Calculated properties

* clean Si(001)-2×1, band of the antisymmetric deformation of SiH3 bonded to Ge (2 modes per cell) at the reacting site after the step SiH4(g) → SiH3* + H* (at neighbouring atoms of two dimers in one row (bare Ge and bare Ge)), 2.4 nm² cell: r²SCAN+rVV10 (remark: the product may have lower forms) intensity-weighted mean harmonic frequency 937 cm-1, harmonic vibrational frequency upon H-to-D isotopic substitution 672 cm-1
* amorphous In-Ga oxide (In:Ga = 2:1), In atom (neighbours O at 2.12, 2.18, 2.26, 2.27, 2.31 and 2.37 Å; nearest metal In at 3.26 Å; 5.87 Å from the defect) at an O vacancy holding one H (charge 0; as H on metal; the missing O was bonded to 2 In and 1 Ga; nearest metals Ga at 1.9 Å, In at 2.2 Å, In at 2.3 Å, In at 3.4 Å and In at 3.5 Å): r2SCAN (remark: not checked against measurements; a learned potential made the glass; this method's Ga and In couplings were 30 to 70% too small in two measured radicals; the isotropic part lacks core polarization; this form is never the stable one in HSE06) isotropic ¹¹⁵In HFCC 50.7 MHz, smallest-magnitude eigenvalue of the In-115 hyperfine matrix 49.9 MHz, principal ¹¹⁵In hyperfine coupling constant of intermediate magnitude 50.0 MHz, largest-magnitude principal value of the ¹¹⁵In hyperfine tensor 52.1 MHz
* single gold atom on the (100) face of copper: PBEsol (remark: the same calculation in r2SCAN+rVV10 missed its lab check on barriers) lowest-barrier direction's hop activation energy 0.615 eV, activation energy for adatom exchange with a surface atom 0.959 eV
* the gas-phase reaction [Zr(vinyl)4]2 → 2 Zr(vinyl)4: r²SCAN-D4//PBE0-D3(BJ) (remark: not checked against measurements) dissociation enthalpy (T = 298 K) 53.5 kJ/mol
* loss of one H atom from adsorbed C2H2 to the Mo(110) surface, leaving CHC* and H*: harmonic transition-state theory on r²SCAN+rVV10//rev-vdW-DF2 (remark: the same calculation in rev-vdW-DF2 missed its lab check on barriers) log10(k_f/s⁻¹) at 200 °C 3.0, log10(k_f/s⁻¹) at 300 °C 4.8, log10(k_f/s⁻¹) at 400 °C 6.1, log10 k_b (s⁻¹ per site, unit coverages) at 300 °C 3.2, log₁₀ of the surface reaction probability per collision from the gas phase at 300 °C 0.0
* CHCHO* dissociation into HCO* and CH* on Ni(111): harmonic transition-state theory on RPBE//rev-vdW-DF2 log10(k_f/s⁻¹) at 200 °C 4.0, log10(k_f/s⁻¹) at 300 °C 5.5, log10(k_f/s⁻¹) at 400 °C 6.5, log10 k_b (s⁻¹ per site, unit coverages) at 300 °C 6.6
* gaseous CoH2Cl, name: chlorodihydridocobalt: ωB97X-D3(BJ) (remark: a ground state's spin is unsure; a species has a lower, rearranged form) harmonic vibrational frequency of mode 1 of 6 (ascending order) 439 cm-1, harmonic vibrational frequency of mode 2 of 6 (ascending order) 517 cm-1, harmonic vibrational frequency of mode 3 of 6 (ascending order) 533 cm-1, harmonic vibrational frequency of mode 4 of 6 (ascending order) 656 cm-1, harmonic vibrational frequency of mode 5 of 6 (ascending order) 2196 cm-1, harmonic vibrational frequency of mode 6 of 6 (ascending order) 2230 cm-1
* parallel-stacked bilayer HfSe2 (AbC AbC), anion positions in capital letters, lowest atomic plane first: r²SCAN+rVV10 vertical distance between the nearest atomic planes of adjacent layers 3.119 Å, wavenumber of the rigid-layer shear mode 14.4 cm-1, rigid-layer LBM frequency 27.0 cm-1
* an isolated pair of neutral Br and Cs atoms, lowest electronic state found, head-on collision, by centre-of-mass energy: scalar-relativistic Hartree-Fock (remark: not checked against measurements) apsis of the collision at 1 eV 2.284 Å, apsis of the collision at 3 eV 2.169 Å, apsis of the collision at 10 eV 1.929 Å, apsis of the collision at 30 eV 1.613 Å, apsis of the collision at 100 eV 1.257 Å, apsis of the collision at 300 eV 0.955 Å
* rutile-structured TiO2 with Ti-site Sn substitution (1 in 8 f.u.), single-domain (101) layer strained to match SnO2 in plane, P1 symmetry, axes labeled as in ideal rutile, cell shape and volume fixed, T = 0 K: r²SCAN+rVV10 with PBEsol's Born charges and ε∞ (remark: this method missed its lab check; for one orientation of the dopants; the cell is polar, so this may be a frozen ferroelectric's response; r2SCAN+rVV10 missed a lab check of how strain shifts anatase's soft mode; undoped rutile TiO2 comes out much too soft) induced out-of-plane polarisation at a field of 1 MV/cm, in the softer sense 10.05 μC/cm2, energy density ∫E dP on charging to 1 MV/cm in the softer of the two out-of-plane directions 4.97 J/cm³
* the reaction CH2CHCHCH2O* → CH2CHCHCH2* + O* on Rh(211): rev-vdW-DF2 (remark: this method missed its lab check) intrinsic activation energy of the surface step, from the adsorbed reactant 0.78 eV
* gas-phase reaction TeI2 + NH3 → TeI(NH2) + HI: r²SCAN-D4//ωB97M-V (remark: not checked against measurements; the saddle lies below the separated products; the barrier from the reactants' complex may be much higher) enthalpy of activation, ΔH‡, at T = 298 K for a single step, with separated reactants as the zero of enthalpy 57.0 kJ/mol